First-principles data

r2SCAN+rVV10 gives the reaction Mo(cht)(CO)3 → C10H7MoO3* + H* (by C-H scission; Mo(cht)(CO)3 = tricarbonyl(cycloheptatriene)molybdenum) at a full inhibitor layer of ethanol (bound by EtOH → C2H5O* + ½ H2; 6.7 per nm²), less one molecule per cell, on bare W(110) (1.48 nm² cell) (remark: an unconfirmed saddle; the inhibitors move aside, over an unknown barrier; the reference layer relaxed to a lower form) a partial charge of the reacting W atom at the transition state from Bader analysis of 0.37 e, a partial charge of the reacting C atom at the transition state from Bader analysis of -0.30 e and a partial charge of the reacting H atom at the transition state from Bader analysis of -0.18 e.